Computed values

When a (001)-oriented surface of alpha-PbF2 [Pnma] (15.3 Å thin film) is calculated with HSE06@PBE, the calculated VBM–CBM gap is 5.62 eV. In the lab, bulk PbF2 (CaF2 type, Fm-3m) shows a band gap of 5.0 eV (approximate).